Computed values

Compound; Symmetry; Theory; Remark; E_mix (ref. YGa3N4 and YGa3As4, both Pmm2) [meV/atom]
orthorhombic Y2Ga6As3N5; Amm2; PBEsol; doubtful: the cell and its end members may not have kept one structure; 89.51